First-principles data

Formula & Case & Method & Remark & Result \\
\hline
reaction Ir(EtCp)* → Ir(cyclo[C(CHCH3)CHCHCHCH])* + H* on Al/Ir-terminated IrAl(110) & - & optB88-vdW//rev-vdW-DF2 & the same calculation in rev-vdW-DF2 missed its lab check & E$_{TS}$ − E$_{IS}$, with the adsorbed reactant as initial state 0.65 eV \\
surface reaction cyclo[C(CH$_{2}$CH$_{3}$)CH$_{2}$CH$_{2}$CH$_{2}$CH$_{2}$CH](ads) → cyclo[C(CH$_{2}$CH$_{3}$)CH$_{2}$CH$_{2}$CH$_{2}$CHCH](ads) + H(ads) on Mo(111) & - & optB88-vdW//rev-vdW-DF2 & the same calculation in rev-vdW-DF2 missed its lab check & E$_{TS}$ − E$_{IS}$, with the adsorbed reactant as initial state 0.20 eV; TS energy vs. gas-phase reactant -1.21 eV \\
loss of one H atom from adsorbed CH$_{3}$CH$_{2}$CHCH$_{2}$ to the Ru(10$\bar{1}$5) surface, leaving CH$_{3}$CHCHCH$_{2}$* and H* & - & optB88-vdW//rev-vdW-DF2 & the same calculation in rev-vdW-DF2 missed its lab check & E$_{TS}$ − E$_{IS}$, with the adsorbed reactant as initial state 0.19 eV; TS energy vs. gas-phase reactant -1.73 eV \\
elementary step Ti(HBr)(NH)Br$_{3}$* → Ti(NH)Br$_{3}$* + HBr* on TiN(100) with mixed N/Ti termination & - & r2SCAN+rVV10//rev-vdW-DF2 & the same calculation in rev-vdW-DF2 missed its lab check; freeing the products takes more than this barrier; a reactant or product has no intact minimum & E$_{TS}$ − E$_{IS}$, with the adsorbed reactant as initial state 0.13 eV \\
the reaction SiH3SiH2SiH2* → SiH2SiH2* + SiH3* on Si/Ti-terminated C54-TiSi2(131) (axes a < b < c) & - & optB88-vdW//rev-vdW-DF2 & the same calculation in rev-vdW-DF2 missed its lab check; a bond is so stretched that an adsorbate may be little more than its pieces; the path may not begin at the reactant's pose & E$_{TS}$ − E$_{IS}$, with the adsorbed reactant as initial state 0.49 eV \\
the reaction CH3CH* → CH3* + CH* on N-terminated ε-TaN(10-11) & - & r2SCAN+rVV10//rev-vdW-DF2 & the same calculation in rev-vdW-DF2 missed its lab check & E$_{TS}$ − E$_{IS}$, with the adsorbed reactant as initial state 0.64 eV \\
the reaction Ir(C2H4)2(acac)* → Ir(CH3C(O)CC(CH3)O)(C2H4)2* + H* on Ir(111) & acac: acetylacetonate & rev-vdW-DF2 & this method missed its lab check; it probably has a faster way to split & E$_{TS}$ − E$_{IS}$, with the adsorbed reactant as initial state 0.67 eV; TS energy vs. gas-phase reactant -1.81 eV \\
reaction cyclo[CCCHCHCHCH]* → CHCHCHCCCH* on Si-terminated hexagonal MoSi2(10-11) & - & RPBE//rev-vdW-DF2 & - & E$_{TS}$ − E$_{IS}$, with the adsorbed reactant as initial state 1.73 eV \\
SiI$_{3}$* dissociation to SiI$_{2}$* + I* over the Ru/Si-terminated CsCl-type RuSi(110) slab & - & RPBE//rev-vdW-DF2 & - & E$_{TS}$ − E$_{IS}$, with the adsorbed reactant as initial state 0.48 eV \\
dissociation of adsorbed N$_{2}$ into 2 adsorbed N atoms on Al/Sc-terminated Al$_{3}$Sc(111) & - & RPBE//rev-vdW-DF2 & the reactant is unbound in this method, so this means little & E$_{TS}$ − E$_{IS}$, with the adsorbed reactant as initial state 0.33 eV \\
reaction Ru(chd)* → Ru(cyclo[CH2CHCHCHCHCH])* + H* on Al-terminated RuAl(100) & chd: 1,3-cyclohexadiene & optB88-vdW//rev-vdW-DF2 & the same calculation in rev-vdW-DF2 missed its lab check; the barrier may be too low, as DFT didn't follow the whole path & E$_{TS}$ − E$_{IS}$, with the adsorbed reactant as initial state 0.63 eV \\
the reaction Ti(N(CH3)2)2(Cp)* → Ti(N(CH3)2)2* + (Cp)* on Si-terminated TiSi(210) (axes b < c < a) & - & optB88-vdW//rev-vdW-DF2 & the same calculation in rev-vdW-DF2 missed its lab check; the saddle has no imaginary mode on a rigid slab; the surface itself rearranges; DFT didn't follow the whole path & E$_{TS}$ − E$_{IS}$, with the adsorbed reactant as initial state 0.80 eV \\
the reaction CH3CHCH* → CH2CHCH* + H* on Al/Rh-terminated RhAl(110) & - & rev-vdW-DF2 & this method missed its lab check & E$_{TS}$ − E$_{IS}$, with the adsorbed reactant as initial state 1.02 eV \\
SiH$_{3}$I* dissociation to SiH$_{2}$I* + H* on the Ti$_{5}$Si$_{3}$(0001) surface exposing both Si and Ti & - & rev-vdW-DF2 & this method missed its lab check; the program warned about an electronic state; an adsorbate has partly split; the barrier may be too low, as DFT didn't follow the whole path; it probably has a faster way to split & E$_{TS}$ − E$_{IS}$, with the adsorbed reactant as initial state 0.37 eV \\
the reaction SiICH2CHCH2* → CH2CHCH2* + SiI* on Ni/Si-terminated NiSi(111) & - & rev-vdW-DF2 & this method missed its lab check; the surface itself rearranges & E$_{TS}$ − E$_{IS}$, with the adsorbed reactant as initial state 0.94 eV \\
dissociation of adsorbed SiF$_{2}$CH$_{3}$ into adsorbed CH$_{3}$ and SiF$_{2}$ on the Si-terminated Mo$_{3}$Si(110) surface & - & RPBE//rev-vdW-DF2 & - & E$_{TS}$ − E$_{IS}$, with the adsorbed reactant as initial state 0.79 eV \\
surface reaction Rh(CH$_{2}$CHCH$_{2}$)(CO)$_{2}$* → Rh(CH$_{2}$CHCH)(CO)$_{2}$* + H* on the Si-terminated MnP-type RhSi(011) surface (axes b < a < c) & - & rev-vdW-DF2 & this method missed its lab check; a lower path, on which other bonds change too, may exist & E$_{TS}$ − E$_{IS}$, with the adsorbed reactant as initial state 1.38 eV; TS energy vs. gas-phase reactant -1.44 eV \\
dissociation of adsorbed CH$_{3}$NC to adsorbed CH$_{3}$N and C on the Al termination of γ-TiAl(110) & - & RPBE//rev-vdW-DF2 & - & E$_{TS}$ − E$_{IS}$, with the adsorbed reactant as initial state 0.90 eV \\
reaction Al(N(CH3)2)(EtCp)* → Al(N(CH3)2)* + (EtCp)* on Al/Co-terminated CoAl(110) & - & r2SCAN+rVV10//rev-vdW-DF2 & the same calculation in rev-vdW-DF2 missed its lab check; the program warned about an electronic state; the slab's lower magnetic state isn't used & E$_{TS}$ − E$_{IS}$, with the adsorbed reactant as initial state 0.61 eV \\
the reaction CH2NH2* → CH2* + NH2* on Mo/N-terminated β-Mo2N(001) & - & r2SCAN+rVV10//rev-vdW-DF2 & the same calculation in rev-vdW-DF2 missed its lab check; the program warned about an electronic state & E$_{TS}$ − E$_{IS}$, with the adsorbed reactant as initial state 1.27 eV \\
surface reaction CH$_{2}$CCHC(CH$_{2}$)OH* → CH$_{2}$CCHC(CH$_{2}$)O* + H* on the Si-terminated PtSi(011) surface (axes b < a < c) & - & RPBE//rev-vdW-DF2 & the barrier may be too low, as DFT didn't follow the whole path & E$_{TS}$ − E$_{IS}$, with the adsorbed reactant as initial state 0.89 eV; TS energy vs. gas-phase reactant -1.10 eV \\
surface reaction CH$_{3}$Cl(a) → CH$_{3}$(a) + Cl(a) on the Si termination of HfSi(210) (unit cell axes b < c < a) & - & optB88-vdW//rev-vdW-DF2 & the same calculation in rev-vdW-DF2 missed its lab check & E$_{TS}$ − E$_{IS}$, with the adsorbed reactant as initial state 0.65 eV; TS energy vs. gas-phase reactant -0.18 eV \\
the reaction acac* → CH3C(CH)O* + CH3CO* on Cu(111) & acac: acetylacetonate & rev-vdW-DF2 & this method missed its lab check & E$_{TS}$ − E$_{IS}$, with the adsorbed reactant as initial state 1.28 eV \\
the reaction SiBr3I* → SiBr3* + I* on Si-terminated ZrSi2(021) (axes c < a < b) & - & RPBE//rev-vdW-DF2 & the saddle is mainly another motion than the bond's breaking; the reactant is unbound in this method, so this means little & E$_{TS}$ − E$_{IS}$, with the adsorbed reactant as initial state 0.18 eV \\